Simulation summary

formula & symmetry & functional & net magnetic moment μ [μB/atom] \\
\hline
ZrCo2H4 & #88 & GGA-PBEsol & 0.32 \\